crystal; system; functional; remark; result
atomic N adsorbed on Ru(0001) precovered with 2.9 tmm per nm²; 1.02 nm² cell, tmm: trimethylenemethane; RPBE//rev-vdW-DF2; the same calculation in rev-vdW-DF2 missed its lab check on clean surfaces; "formation energy relative to NH₃(g) and H₂(g) 0.49 eV; E_ads − E_ads(clean surface), positive if weaker 0.43 eV"
Ir(cod) adsorbed on Ir(100); cod: 1,5-cyclooctadiene; optB88-vdW//rev-vdW-DF2; the same calculation in rev-vdW-DF2 missed its lab check; formation energy E_f with respect to solid iridium and gaseous CH₄ and H₂ 5.64 eV